At the PBEsol level, the point defect Mo_{Ta} in M'-type GdTaO4 (25% Mo doping) shows a net magnetic moment of the simulation cell (spin only) of 29 Bohr magnetons and a largest local spin magnetic moment μ_spin of 6.883 Bohr magnetons.
According to mBJ, the point defect Pb_{Al} in ZnAlSiN3 (P1, no. 1) (on 1 of 6 sublattice sites) has a net magnetic moment of the simulation cell (spin only) of 1 Bohr magnetons and a largest local spin magnetic moment μ_spin of 0.208 Bohr magnetons.
According to r²SCAN, the point defect Mg_{In}⁰ in Mg2In3GaO8 (R-3m, no. 166) (56-atom host supercell) has a net magnetic moment of the simulation cell (spin only) of 0.934 Bohr magnetons and a largest local spin magnetic moment μ_spin of 0.070 Bohr magnetons.
According to BLYP, the point defect In_{Sn} in SrLa2SnO6 (P21/c, no. 14) (on 1 of 4 sublattice sites) has a net magnetic moment of the simulation cell (spin only) of 1 Bohr magnetons and a largest local spin magnetic moment μ_spin of 0.132 Bohr magnetons.
At the r2SCAN+rVV10 level, the point defect Rb_{i}⁰ in glaserite-type Rb3NaRu2O8 (28-atom host supercell) shows a net magnetic moment of the simulation cell (spin only) of 7 Bohr magnetons and a largest local spin magnetic moment μ_spin of 0.889 Bohr magnetons.
According to HLE17, the point defect Va_{O}⁰ (site 3 of 5) in Ni2VPO7 (Cm, no. 8) (33-atom host supercell) has a net magnetic moment of the simulation cell (spin only) of 11.99 Bohr magnetons and a largest local spin magnetic moment μ_spin of 1.626 Bohr magnetons.
At the PBEsol level, the point defect Va_{Mo}⁰ in VWMoMn (F-43m, no. 216) (32-atom host supercell) (remark: doubtful) shows a net magnetic moment of the simulation cell (spin only) of 0.226 Bohr magnetons and a largest local spin magnetic moment μ_spin of 0.119 Bohr magnetons.
According to HSE06, Na substituting for Zn in chalcopyrite ZnSnAs2 (I-42d) (1 in 8) (remark: doubtful) has a net magnetic moment of the simulation cell (spin only) of 1 Bohr magnetons.
At the PBEsol+SOC level, the point defect Co_{In} in CuAu-ordered CuInS2 (P-4m2, no. 115) (on 1 of 8 sublattice sites) (remark: doubtful: the moment doesn't fit the electron count, so bands are partly filled on this k-mesh) shows a net magnetic moment of the simulation cell (spin only) of 2.876 Bohr magnetons, a largest local spin magnetic moment μ_spin of 2.070 Bohr magnetons and a maximum absolute site-resolved orbital moment m_orb of 0.148 Bohr magnetons.
According to r²SCAN, the point defect Rh_{Sr} in cubic SrTiO3 (on 1 of 8 sublattice sites) (remark: doubtful: the cell's symmetry or starting geometry may have kept it from a lower structure) has a net magnetic moment of the simulation cell (spin only) of 3 Bohr magnetons and a largest local spin magnetic moment μ_spin of 2.449 Bohr magnetons.
At the HSE06 level, a neutral Rb vacancy (6-fold site) in Rb4CaBr6 (R-3c) (44-atom cell) shows a net magnetic moment of the simulation cell (spin only) of 1 Bohr magnetons.
At the PBEsol level, the point defect Ag_{Al} (site 4 of 4) in kyanite (Al2SiO5) (on 1 of 8 sublattice sites) (remark: doubtful: the moment doesn't fit the electron count, so bands are partly filled on this k-mesh) shows a net magnetic moment of the simulation cell (spin only) of 1.5 Bohr magnetons and a largest local spin magnetic moment μ_spin of 0.603 Bohr magnetons.
According to r2SCAN+D3(BJ)-ATM, the point defect Zr_{Cu} in ilmenite-type CuVO3 (R-3, no. 148) (on 1 of 8 sublattice sites) has a net magnetic moment of the simulation cell (spin only) of 3 Bohr magnetons and a largest local spin magnetic moment μ_spin of 0.770 Bohr magnetons.
At the PBEsol level, the point defect Cu_{Hg} in RbHg2F5 (Immm, no. 71) (on 1 of 10 sublattice sites) shows a net magnetic moment of the simulation cell (spin only) of 1 Bohr magnetons and a largest local spin magnetic moment μ_spin of 0.689 Bohr magnetons.
According to r²SCAN, the point defect Sb_{S} (3-fold site) in K2SrZn2S4 (C2/m, no. 12) (on 1 of 24 sublattice sites) has a net magnetic moment of the simulation cell (spin only) of 1 Bohr magnetons and a largest local spin magnetic moment μ_spin of 0.331 Bohr magnetons.
According to r²SCAN, the point defect Au_{Ge} in a sheet of GeGaSbSe (on 1 of 9 sublattice sites) (remark: doubtful) has a net magnetic moment of the simulation cell (spin only) of 0.500 Bohr magnetons and a largest local spin magnetic moment μ_spin of 0.057 Bohr magnetons.
At the rev-vdW-DF2 level, Hf substituting for Ba in cubic BaZrO3 (Pm-3m) (1 in 8) (remark: doubtful: the moment doesn't fit the electron count, so bands are partly filled on this k-mesh) shows a net magnetic moment of the simulation cell (spin only) of 1.046 Bohr magnetons and a largest local spin magnetic moment μ_spin of 0.457 Bohr magnetons.
At the v2-sregTM level, the point defect Hg_{Al} (site 6 of 6) in ordered AlP0.875As0.125 (Amm2, no. 38) (on 1 of 16 sublattice sites) (remark: doubtful) shows a net magnetic moment of the simulation cell (spin only) of 0.335 Bohr magnetons and a largest local spin magnetic moment μ_spin of 0.039 Bohr magnetons.
According to r2SCAN+D3(BJ), the point defect In_{Cd} (next to 3 S and 1 Se) in Cd6S4SeTe (R3, no. 146) (on 1 of 12 sublattice sites) (remark: doubtful: the moment doesn't fit the electron count, so bands are partly filled on this k-mesh) has a net magnetic moment of the simulation cell (spin only) of 0.778 Bohr magnetons and a largest local spin magnetic moment μ_spin of 0.198 Bohr magnetons.
At the r²SCAN level, V substituting for Sn in BeAg2SnS4 (I-4) (1 in 4) shows a net magnetic moment of the simulation cell (spin only) of 1 Bohr magnetons and a largest local spin magnetic moment μ_spin of 1.064 Bohr magnetons.
At the LDA level, the point defect V_{Cl}⁰ (site 3 of 3) in RbCrCl3 (C2/c, no. 15) (40-atom host supercell) (remark: not the ground state) shows a net magnetic moment of the simulation cell (spin only) of 33 Bohr magnetons and a largest local spin magnetic moment μ_spin of 4.202 Bohr magnetons.
According to r²SCAN, the point defect Fe_{Pt} in Tl2PtCl6 (Fm-3m, no. 225) (on 1 of 4 sublattice sites) has a net magnetic moment of the simulation cell (spin only) of 4 Bohr magnetons and a largest local spin magnetic moment μ_spin of 3.548 Bohr magnetons.
At the TASK level, the point defect Si_{i}⁰ in SnSi5Ge6 (P2, no. 3) (24-atom host supercell) (remark: doubtful) shows a net magnetic moment of the simulation cell (spin only) of 0.188 Bohr magnetons and a largest local spin magnetic moment μ_spin of 0.013 Bohr magnetons.
According to GAM, the point defect V_{Fr}⁰ in FrAgS (Cmcm, no. 63) (24-atom host supercell) (remark: doubtful: the moment doesn't fit the electron count, so bands are partly filled on this k-mesh) has a net magnetic moment of the simulation cell (spin only) of 0.777 Bohr magnetons and a largest local spin magnetic moment μ_spin of 0.067 Bohr magnetons.
According to r²SCAN, S substituting for Te (next to 1 Ag and 3 Mn) in NaAgMnTe2 (P3m1) (1 in 12) (remark: not the ground state) has a net magnetic moment of the simulation cell (spin only) of 30 Bohr magnetons and a largest local spin magnetic moment μ_spin of 4.535 Bohr magnetons.
At the DSH level, a neutral P vacancy (site 5 of 8) in In3Ga3Al2P8 (Pm) (32-atom cell) (remark: doubtful) shows a net magnetic moment of the simulation cell (spin only) of 0.500 Bohr magnetons and a largest local spin magnetic moment μ_spin of 0.048 Bohr magnetons.
At the r²SCAN level, the point defect Sn_{Bi} (site 2 of 2) in BaBiO3 (R3, no. 146) (on 1 of 8 sublattice sites) shows a net magnetic moment of the simulation cell (spin only) of 1 Bohr magnetons and a largest local spin magnetic moment μ_spin of 0.146 Bohr magnetons.
At the r²SCAN level, the point defect Pd_{Li} in Li2O (Fm-3m, no. 225) (on 1 of 32 sublattice sites) shows a net magnetic moment of the simulation cell (spin only) of 1 Bohr magnetons and a largest local spin magnetic moment μ_spin of 0.607 Bohr magnetons.
At the mBEEF level, the point defect Si_{P} (site 2 of 2) in LiTiP2O7 (P21, no. 4) (on 1 of 8 sublattice sites) shows a net magnetic moment of the simulation cell (spin only) of 3 Bohr magnetons and a largest local spin magnetic moment μ_spin of 0.876 Bohr magnetons.
At the PBEsol level, the point defect Sr_{Rb} in RbKCa2Sb2 (P4mm, no. 99) (on 1 of 4 sublattice sites) (remark: doubtful) shows a net magnetic moment of the simulation cell (spin only) of 0.107 Bohr magnetons and a largest local spin magnetic moment μ_spin of 0.004 Bohr magnetons.
According to SCAN+rVV10, the point defect V_{Ti}⁰ in CaTiO3 (Imma, no. 74) (40-atom host supercell) (remark: doubtful: the moment doesn't fit the electron count, so bands are partly filled on this k-mesh) has a net magnetic moment of the simulation cell (spin only) of 3.821 Bohr magnetons and a largest local spin magnetic moment μ_spin of 0.631 Bohr magnetons.
At the PBEsol level, the point defect Ge_{Nb} in ScNbO4 (Pnc2, no. 30) (on 1 of 8 sublattice sites) shows a net magnetic moment of the simulation cell (spin only) of 1 Bohr magnetons and a largest local spin magnetic moment μ_spin of 0.181 Bohr magnetons.